Computed values

formula & symmetry & case & functional & volume [Å³/atom] \\
\hline
BeCr12GeO21 & R3 & - & hybrid DFT (HSE06) & 9.5 \\
Na2PdH2 & #139 & - & DFT (r2SCAN) & 14.1 \\
RhPd2Pt2Zn5 & R-3m & no spin & DFT (r2SCAN) & 13.8 \\
ordered CaSe0.25S0.75 & #221 & - & r2SCAN+rVV10 & 23.6 \\
AgPdCrF6 & #102 & - & r2SCAN+U & 13.8 \\
ScW2Re3B4 & #47 & - & DFT (r2SCAN) & 11.4 \\
Rb2PaTaSe6 & P63mc & - & r2SCAN+rVV10 & 31.0 \\
BiMg2GaS5 & #156 & - & DFT (r2SCAN) & 21.7 \\